DFT results

optPBE-vdW gives a (100)-cut slab of Ba2TaAs3 (thickness ≈ 13 Å, indices referred to the ordered cell) (remark: doubtful) a density of states within about 0.2 eV of the Fermi energy of 0.395 states/eV per atom. HSE06 predicts that rhombohedral Hf6NO(11-20) [R-3, no. 148] (11.0 Å thick film) has a density of states within about 0.2 eV of the Fermi energy of 0.494 states/eV per atom. GGA-PBEsol predicts that the neutral point defect Y_Ga (5-fold site) in tetragonal YGa6 [P4/nbm, no. 125] (supercell of 28 atoms, under gallium-rich conditions) (remark: doubtful) has an E_f of 3.74 eV. r²SCAN+D3(BJ) predicts that monoclinic CuAgC8N6 [Cm, no. 8] (remark: doubtful: it relaxed to a cell whose proportions differ from the given one's by over 8%) has an atomic volume of 14.1 Å³ per atom. GGA-PBEsol predicts that Mg3Bi2 [R-3c] (remark: without LO-TO splitting) has a maximum zone-center phonon frequency (no LO-TO splitting) of 253 1/cm. r²SCAN predicts that the point defect Mn_V in orthorhombic CaV2O5 [Pmmn, no. 59] (substitution level 1/8) has a unit cell dimension a of 3.580 Å, a b of 11.30 Å, a unit cell dimension c of 4.888 Å, a mean separation between the doped site and its nearest neighbour (NN) of 1.717 Å and a lattice volume change on a per-atom basis of -0.694 %. HSE06 gives the point defect Co_Pt (7-fold site) in hexagonal SrPt3Si2 [P6_3/mmc, no. 194] (substitution level 1/18) (remark: doubtful) a density of states within about 0.4 eV of the Fermi energy of 0.363 states/eV per atom. HSE06 gives a (10-10)-cut slab of SrPt2CuSi2 (about 11 Å thick, orientation given in the ordered crystal's axes, with cobalt in place of the outermost platinum) a net spin moment of 0.21 Bohr magnetons per atom.